At the PET-OMat-S (machine-learned potential) level, GaAl5P5Sb (P3m1) shows a lowest q = 0 optical phonon frequency ν_opt (minus sign if imaginary) of 45.88 cm^-1.
According to MACE-MPA-0 (machine-learned potential), Fe2Ni9As (P4/mmm) has a lowest q = 0 optical phonon frequency ν_opt (minus sign if imaginary) of 93.46 cm^-1.
At the r2SCAN level, WAl3 (I4/mmm) shows a lowest q = 0 optical phonon frequency ν_opt (minus sign if imaginary) of 193.3 cm^-1.
At the PET-OMAD-S (machine-learned potential) level, CaLaAuZn (F-43m) shows a lowest q = 0 optical phonon frequency ν_opt (minus sign if imaginary) of 65.67 cm^-1.
According to PBEsol, GaAl3P2Sb2 (Amm2) has a lowest q = 0 optical phonon frequency ν_opt (minus sign if imaginary) of 46.34 cm^-1.
At the r2SCAN+D3(BJ) level, C46H26Br6N8O12 (P-1) (at 1.5 GPa) shows a lowest q = 0 optical phonon frequency ν_opt (minus sign if imaginary) of 11.31 cm^-1.
According to PBEsol, Al6P4SbAs (C222) has a lowest q = 0 optical phonon frequency ν_opt (minus sign if imaginary) of 86.27 cm^-1.
At the PET-MAD-S 1.6 (machine-learned potential) level, ordered Al0.8Ga0.2P (I-4) shows a lowest q = 0 optical phonon frequency ν_opt (minus sign if imaginary) of 137.7 cm^-1.
At the PBEsol level, Ta3TiCr2Pt2 (I4mm) shows a lowest q = 0 optical phonon frequency ν_opt (minus sign if imaginary) of 57.86 cm^-1.
At the PET-OMat-S (machine-learned potential) level, SiSn (F-43m) (-0.75% biaxial strain in the (111) plane) shows a lowest q = 0 optical phonon frequency ν_opt (minus sign if imaginary) of 338.9 cm^-1.
At the PET-OMat-S (machine-learned potential) level, CrRuPd6 (P4/mmm) shows a lowest q = 0 optical phonon frequency ν_opt (minus sign if imaginary) of 76.29 cm^-1.
According to rVV10, TiTa2NbS8 (P2/m) has a lowest q = 0 optical phonon frequency ν_opt (minus sign if imaginary) of 29.28 cm^-1.
At the HSE06 level, MnAuCoGe (F-43m) shows a lowest q = 0 optical phonon frequency ν_opt (minus sign if imaginary) of 124.9 cm^-1.
At the EAM (force field) level, CoPtPdNi5 (P4/mmm) shows a lowest q = 0 optical phonon frequency ν_opt (minus sign if imaginary) of 100.8 cm^-1.
According to MACE-MPA-0 (machine-learned potential), PtCoGeSi (P4mm) has a lowest q = 0 optical phonon frequency ν_opt (minus sign if imaginary) of 117.6 cm^-1.
According to PBEsol, CuAl3As2S2 (P-4m2) has a lowest q = 0 optical phonon frequency ν_opt (minus sign if imaginary) of 65.61 cm^-1.
According to PET-OMat-S+D3(BJ) (machine-learned potential), RbAlS2 (Immm) has a lowest q = 0 optical phonon frequency ν_opt (minus sign if imaginary) of -40.12 cm^-1.
According to SevenNet-0 (machine-learned potential), KRhCl6 (R-3) (remark: doubtful: it relaxed to a cell whose proportions differ from the given one's by over 8%) has a lowest q = 0 optical phonon frequency ν_opt (minus sign if imaginary) of 10.58 cm^-1.
According to MACE-MPA-0 (machine-learned potential), Ta4Ru3 (P6/mmm) has a lowest q = 0 optical phonon frequency ν_opt (minus sign if imaginary) of 59.22 cm^-1.
According to PBEsol, SiO2 (Ia-3d) (+0.75% biaxial strain in the (111) plane) has a lowest q = 0 optical phonon frequency ν_opt (minus sign if imaginary) of 25.45 cm^-1, a mean high-frequency relative permittivity of 2.052, a mean long-wavelength refractive index of 1.432 and a signed birefringence (n_ε − n_ω) of -0.004. As measured, unstrained SiO2 (quartz, P3121) has a refractive index of 1.553 (at 589.3 nm, 293 K) and a size of the birefringence of 0.009 (approximate value). As measured, unstrained SiO2 (α-quartz, P3121) has an electronic permittivity of 2.4.
According to MACE-MPA-0 (machine-learned potential), Ag2HfSSe2 (C2/m) has a lowest q = 0 optical phonon frequency ν_opt (minus sign if imaginary) of 17.43 cm^-1.
According to PBEsol, PdCuSn6 (R-3) has a lowest q = 0 optical phonon frequency ν_opt (minus sign if imaginary) of 37.07 cm^-1.
According to HSE06, Cu4AgGa (Cmmm) has a lowest q = 0 optical phonon frequency ν_opt (minus sign if imaginary) of -44.99 cm^-1.
According to PET-OMAD-S+D3(BJ) (machine-learned potential), Rb2CaSnTe4 (I-42m) has a lowest q = 0 optical phonon frequency ν_opt (minus sign if imaginary) of 42.00 cm^-1.